[HSE06-D3(BJ)//r2SCAN+rVV10 with a CCSD(T) cluster correction] α-quartz SiO₂(0001) (bare, siloxane-bridged surface, no silanols), etch step (*O)4Si + HCl(g) → (*O)3SiCl + *OH (HCl breaking the Si-O back bond), 1.44 nm² cell (remark: not checked against measurements): energy change on adsorption of the intact reactant (negative if bound) = -0.23 eV, reaction energy from separated reactants to product = -0.40 eV